When Ba(BH4)Br in No. 160 is calculated with r2SCAN, the maximum longitudinal piezoelectric stress coefficient e is 0.26 C m⁻², the highest effective piezoelectric coefficient d_33 along any direction is 20.0 pC/N, the peak longitudinal piezo voltage constant g is 278.3 mV m/N, the max. piezoelectric d_shear over all cuts is 19.8 pC/N, the hydrostatic piezoelectric strain constant is 10.8 pC/N and the largest squared coupling factor for thickness-extensional (TE) vibration of a plate is 4.3 %. When NaLi2Cl3 in Cmc21 is calculated with PBEsol, the maximum longitudinal piezoelectric stress coefficient e is 0.78 C m⁻² and the largest squared coupling factor for thickness-extensional (TE) vibration of a plate is 40.1 %. We ran r2SCAN on K2InAlF8 in No. 1 and found that its maximum longitudinal piezoelectric stress coefficient e is 0.31 C m⁻² and its largest squared coupling factor for thickness-extensional (TE) vibration of a plate is 2.5 %. When NaZnAsO4 in No. 82 is calculated with PBEsol, the maximum longitudinal piezoelectric stress coefficient e is 0.62 C m⁻², the highest effective piezoelectric coefficient d_33 along any direction is 18.4 pC/N, the peak longitudinal piezo voltage constant g is 223.2 mV m/N, the max. piezoelectric d_shear over all cuts is 75.6 pC/N, the hydrostatic piezoelectric strain constant is 0.0 pC/N and the largest squared coupling factor for thickness-extensional (TE) vibration of a plate is 8.4 %.